First-principles data

crystal, case, theory, remark, result
OH-terminated amorphous Al2O3 (7.2 OH nm⁻²), "reaction O-H* + MoO2Cl2 → O-MoO2Cl* + HCl at a full inhibitor layer of acetylacetone (enol) (bound by Hacac + OH* → C5H7O2* + H2O; 3.6 per nm²), lateral cell area: 1.11 nm²", r2SCAN+rVV10, one patch of a glass that a learned potential made; the slab has a lower form, reacting H-Cl distance at the transition state 1.45 Å; reacting Mo-O distance at the transition state 1.92 Å; reacting O-H distance at the transition state 1.35 Å; reacting Mo-Cl distance at the transition state 3.08 Å
bare Cu(111) slab, "reaction RuO4 → RuO3* + O* at a full inhibitor layer of trichloro(propyl)silane (bound by Si(nPr)Cl3 → SiC3H7Cl2* + Cl*; 2.0 per nm²), less one molecule per cell,, lateral cell area: 1.48 nm²", rev-vdW-DF2//r2SCAN+rVV10, "not checked against measurements; its electronic state is in doubt; the inhibitors move aside, over an unknown barrier", "transition-state energy (relative to the separated reactants) -1.87 eV; activation barrier (from the adsorbed state) 0.71 eV; shift of the transition-state energy by the inhibitor (inhibited less uninhibited surface, each at its best site) -0.07 eV"